B3LYP-D4/C-PCM with no outer waters run on SnCl6²⁻ ion in water solution, octahedral, spin multiplicity 1 finished: ZPE correction = 15.9 kJ mol⁻¹, harmonic frequency of the symmetric tin–ligand stretching mode = 277 cm-1, number of atoms directly bonded to the tin atom = 6
DD-PBE0 run on an O vacancy in amorphous In-Ga-Zn oxide (In:Ga:Zn = 3:1:2), Fermi level at the conduction band minimum, against ½O2 (remark: a learned potential made the glass; not checked against measurements) finished: SD of E_form over sites (charge state +2) = 0.60 eV